First-principles data

At the PBEsol level, the (100) surface of ZnCl2 (Pna21) (9.6 Å film) shows an EA of 3.9 eV.
At the PBE level, orthorhombic O2 Si1(010) surface (Pna2₁, No. 33) (14.1 Å film) shows an EA of 3.7 eV. As measured, O2 Si1 (amorphous) has an electron affinity of 0.9 eV (300 K, approximate).